Simulation summary

## monoclinic Nb2Cu3K3S8 in C2/c
r²SCAN+rVV10 results
nearest-neighbour bond length d(Nb–S): 2.27 Å
nearest-neighbour bond length d(Cu–S): 2.31 Å
nearest-neighbour bond length d(K–S): 3.16 Å

## cubic Au2ZrMg in Fm-3m
r2SCAN results
nearest-neighbour bond length d(Mg–Au): 2.90 Å
nearest-neighbour bond length d(Zr–Au): 2.90 Å

## LuCuSi in P63/mmc
r2SCAN results
nearest-neighbour bond length d(Cu–Si): 2.35 Å
nearest-neighbour bond length d(Lu–Cu): 2.97 Å

## orthorhombic CuCaBaGe2Si in Fmmm
r2SCAN results
nearest-neighbour bond length d(Cu–Si): 2.25 Å
nearest-neighbour bond length d(Cu–Ge): 2.39 Å
nearest-neighbour bond length d(Ca–Ge): 3.30 Å
nearest-neighbour bond length d(Ba–Ge): 3.41 Å

## Ni5IrTe12 in C2/m
r²SCAN+rVV10 results
nearest-neighbour bond length d(Ni–Te): 2.55 Å
nearest-neighbour bond length d(Ir–Te): 2.64 Å

## Mg5Zn6 in Cmmm
r2SCAN results
distance between nearest zinc atoms: 2.47 Å
nearest-neighbour bond length d(Mg–Zn): 2.80 Å

## UPuFeIr in F-43m
r2SCAN results
nearest-neighbour bond length d(Pu–Fe): 2.82 Å
nearest-neighbour bond length d(U–Ir): 2.82 Å
nearest-neighbour bond length d(U–Pu): 2.82 Å

## monoclinic CdLiCsF4 in P2_1/m
r2SCAN results
nearest-neighbour bond length d(Li–F): 1.79 Å
nearest-neighbour bond length d(Cd–F): 2.18 Å
nearest-neighbour bond length d(Cs–F): 2.77 Å

## LiAgPbI4 in Imma
r²SCAN+rVV10 results
nearest-neighbour bond length d(Ag–I): 2.78 Å
nearest-neighbour bond length d(Li–I): 2.99 Å
nearest-neighbour bond length d(Pb–I): 3.20 Å

## RhPtCuSn in F-43m
r2SCAN results
nearest-neighbour bond length d(Pt–Cu): 2.70 Å
nearest-neighbour bond length d(Rh–Cu): 2.70 Å
nearest-neighbour bond length d(Rh–Sn): 2.70 Å

## orthorhombic ScCs5O4 in Pmmn
r²SCAN+rVV10 results
nearest-neighbour bond length d(Sc–O): 2.01 Å
nearest-neighbour bond length d(Cs–O): 2.80 Å

## orthorhombic InCuPt14 in Amm2
r2SCAN results
distance between nearest platinum atoms: 2.74 Å
nearest-neighbour bond length d(Pt–Cu): 2.75 Å
nearest-neighbour bond length d(Cu–In): 2.76 Å